Calculated properties

PBEsol gives Al2B3P4As (R3m) a mean atomic volume of 15.3 Å^3/atom. PBEsol+D3(BJ) predicts that MgZn5S4Se2 (P3m1) ((0001) in-plane biaxial strain of -1%) has a mean atomic volume of 19.9 Å^3/atom. HSE06 predicts that Ag3AuTeSe (R3) ((0001) in-plane biaxial strain of +1.6%) has a mean atomic volume of 25.0 Å^3/atom. r2SCAN gives PdInO2 (R-3m) a mean atomic volume of 14.0 Å^3/atom.